DFT results

formula  symmetry  functional  result  experimental value
cubic perovskite TlMnCl3  Pm-3m  r2SCAN+U+rVV10  largest sphere-integrated spin magnetisation 4.42 μB  TlMnCl3 (phase not stated): ordered moment 4.7 μB (for Mn, 77 K)
V2O2F3  Cc  r2SCAN+U  largest sphere-integrated spin magnetisation 1.39 μB; stabilization energy of the best altermagnetic state over the best competing magnetic state -33 meV per magnetic atom  -
V$_{6}$InSi  Pm$\bar{3}$  r2SCAN  largest sphere-integrated spin magnetisation 0.93 μB  -
CaCoHf2N4  Cmcm  r2SCAN  largest sphere-integrated spin magnetisation 1.85 μB  -
NbVO$_{4}$  P2$_{1}$/c  r2SCAN+U  largest sphere-integrated spin magnetisation 1.54 μB; stabilization energy of the best altermagnetic state over the best competing magnetic state -33 meV per magnetic atom  -
Heusler Ru$_{2}$MnSi  Fm$\bar{3}$m  r2SCAN  largest sphere-integrated spin magnetisation 3.29 μB  -
Ti$_{5}$Al$_{2}$Sn  I4/mmm  r2SCAN  largest sphere-integrated spin magnetisation 0.38 μB; mean spin splitting ⟨ΔE$_{s}$⟩ of the filled bands (topmost 1 eV) 0.081 eV; average spin splitting in the lowest 1 eV of unoccupied states 0.095 eV; max. current spin polarization P$_{max}$ 18 %; stabilization energy of the best altermagnetic state over the best competing magnetic state -6.3 meV per magnetic atom  -
Ni$_{3}$OF$_{5}$  Pmn2$_{1}$  r2SCAN+U  largest sphere-integrated spin magnetisation 1.79 μB; stabilization energy of the best altermagnetic state over the best competing magnetic state -3.7 meV per magnetic atom  -
CsAlVO(PO4)2·H2O  P21/c  r2SCAN+U  largest sphere-integrated spin magnetisation 0.72 μB; stabilization energy of the best altermagnetic state over the best competing magnetic state -0.3 meV per magnetic atom  -
CaIrO$_{3}$  R$\bar{3}$  r2SCAN  largest sphere-integrated spin magnetisation 0.45 μB  -
U$_{3}$Co$_{2}$Ge$_{7}$  Cmmm  r2SCAN  largest sphere-integrated spin magnetisation 2.40 μB  -
Ba$_{2}$BiCu$_{4}$O$_{8}$  Cmmm  r2SCAN+U  largest sphere-integrated spin magnetisation 0.60 μB  -
CoGeON  P4/mmm  r2SCAN  largest sphere-integrated spin magnetisation 2.29 μB  -
Cr2RhC  R3m  r2SCAN  largest sphere-integrated spin magnetisation 1.67 μB  -
Cs$_{2}$NaFeH$_{6}$  P$\bar{3}$m1  r2SCAN  largest sphere-integrated spin magnetisation 0.89 μB  -
saltonseaite (K$_{3}$NaMnCl$_{6}$)  R$\bar{3}$c  r2SCAN+U+rVV10  largest sphere-integrated spin magnetisation 4.49 μB; mean spin splitting ⟨ΔE$_{s}$⟩ of the filled bands (topmost 1 eV) 0.001 eV; average spin splitting in the lowest 1 eV of unoccupied states 0.004 eV; stabilization energy of the best altermagnetic state over the best competing magnetic state -0.1 meV per magnetic atom  -
UNiGa  P$\bar{6}$2m  r2SCAN  largest sphere-integrated spin magnetisation 1.95 μB  -
AgFeP$_{2}$O$_{7}$  P2$_{1}$/c  r2SCAN+U  largest sphere-integrated spin magnetisation 4.04 μB; mean spin splitting ⟨ΔE$_{s}$⟩ of the filled bands (topmost 1 eV) 0.006 eV; average spin splitting in the lowest 1 eV of unoccupied states 0.002 eV; stabilization energy of the best altermagnetic state over the best competing magnetic state 0.3 meV per magnetic atom  -
Sc$_{3}$FeAl$_{3}$Sn$_{2}$  P$\bar{6}$2m  r2SCAN  largest sphere-integrated spin magnetisation 1.52 μB  -
CrTi(PO4)2  P1  r2SCAN+U  largest sphere-integrated spin magnetisation 3.25 μB  -
MgMnN$_{2}$  R$\bar{3}$m  r2SCAN  largest sphere-integrated spin magnetisation 2.56 μB  -
K2TcO4  C2/m  r2SCAN  largest sphere-integrated spin magnetisation 0.40 μB  -
Hf$_{3}$Cr$_{2}$Mn$_{7}$  R$\bar{3}$m  r2SCAN  largest sphere-integrated spin magnetisation 3.10 μB  -
Ti$_{3}$CrPd$_{12}$  P4/mmm  r2SCAN  largest sphere-integrated spin magnetisation 3.53 μB  -